First-principles data

Q: What does transition-state theory on r2SCAN+rVV10 give for the reaction Si-N + NH3 → Si-NH2 + H-N of one molecule with one Si-N bond in amorphous hydrogenated silicon carbonitride (a-SiCN:H) containing 39 at.% hydrogen (Si<sub>36</sub>N<sub>22</sub>C<sub>28</sub>H<sub>54</sub> model) (cleavage of one 1.77 Å bond selected for a low-lying TS, attacked Si coordinated to 3 N and 1 C, departing N to 3 Si at 118° and 122° relative to the cleaved bond) (remark: not checked against measurements; the glass is a bond-switching model; rough, as the saddle's unstable mode wasn't resolved; no tunnelling or back reaction)?
A: The log10 of the prefactor in s⁻¹ (including the zero-point term, 900 °C) is 8.8.